According to r2SCAN, the Ni₃Ga₂GeSi₃(510) surface (space group Cmce) (ISPIN = 1) (remark: perhaps lowered by a distortion) has an E_surf of 1.20 J m⁻².
According to HSE06, CsTeO₃F (space group P2₁/c) has a calculated bandgap of 4.51 eV.
At the r2SCAN level, Li3AlGeO5 (space group Pna21) shows an E_f of -2.47 eV atom⁻¹.
At the r2SCAN level, KLa6O9 (space group R-3m) shows a modulus of rigidity of 25 GPa and a Young's modulus E of 68 GPa.
At the r2SCAN+rVV10 level, ZnBe₃Se₄ (space group Pmn2₁) shows a theoretical density of 4.63 g/cc, a signed distance to the hull of all other phases (positive above) of 16 meV atom⁻¹ and a cohesive energy of 3.92 eV atom⁻¹.
According to r2SCAN, the TlRhGeSeS₃(0001) surface (space group R-3) has an E_vac − E_VBM of 5.07 eV.
According to r2SCAN, ScAg₃In₂ (space group P-62m) has a theoretical density of 8.32 g/cc, a signed distance to the hull of all other phases (positive above) of 148 meV atom⁻¹, a cohesive energy of 3.01 eV atom⁻¹ and a density of states at the Fermi level of 0.50 per eV per atom.
At the r2SCAN+rVV10 level, Ce₂BiO₆ (space group I4/mmm) shows an E_f of -2.83 eV atom⁻¹.
According to r2SCAN, Y₂Sc₂SnSiO (space group P4/nmm) has a total magnetic moment per atom of 0.00 μ_B/atom.
At the r2SCAN level, the V₃AuC₂(0001) surface (space group P-3m1) shows an E_surf of 0.80 J m⁻².
According to HSE06, TeSe₃O (space group P1) has a HSE06 minimum same-k energy spacing from the lowest conduction band to the next near the conduction band minimum (up to 5 eV) of 0.24 eV.
According to r2SCAN+rVV10, the Tl₆SiCS₇(3-2-12) surface (space group R3) (remark: perhaps lowered by a distortion) has an E_surf of 0.28 J m⁻².